Computed values

Compound & Symmetry & Theory & ΔHf [eV atom⁻¹] \\
\hline
WCs2F6 & P-3m1 & r²SCAN+U & -2.99 \\
In3Pt4CaBa2 & P-4m2 & r2SCAN & -0.82 \\
Cu2BiBa2S5 & C2/m & r2SCAN & -1.20 \\
AlFeCoO4 & P4122 & r²SCAN+U & -2.21 \\
HfNi5Sb & P4/mmm & r2SCAN & -0.25 \\
Ga3Cu2Hf2 & Cmcm & r2SCAN & -0.41 \\
GdSiBO5 & P31 & r2SCAN & -3.20 \\
PtSc6Sb2 & P-62m & r2SCAN & -0.93 \\
Mn4YB & P6/mmm & r2SCAN & -0.15 \\
SrCa3IrO6 & C2 & r2SCAN & -2.58 \\
Ag14Sn2Te9 & P-1 & r²SCAN+rVV10 & -0.04 \\
Al3Pt4Y2Ge & P-4m2 & r2SCAN & -1.15 \\
Cd3Cu2P10 & R3m & r2SCAN & -0.19 \\
Cr2P3O10 & P21/m & r²SCAN+U & -2.36 \\
MnMg5Sb4 & P3m1 & r²SCAN+rVV10 & -0.42 \\
Ti7Fe13O30 & P1 & r²SCAN+U & -2.30 \\
Na5Pu3O12 & P-62m & r2SCAN & -2.41 \\
PuHgI3 & P-1 & r²SCAN+rVV10 & -1.02 \\
Nd2Ir3Ge5 & Ibam & r2SCAN & -0.81 \\
SnIn4Mg5 & P4/mmm & r2SCAN & -0.13 \\
RuFeBaO6 & P312 & r²SCAN+U & -1.65 \\
CaSr5Ba6 & Immm & r2SCAN & -0.01 \\
Sn2Se2S & Immm & r²SCAN+rVV10 & -0.39 \\
C2H6ClN5 & P212121 & r²SCAN+rVV10 & -0.02 \\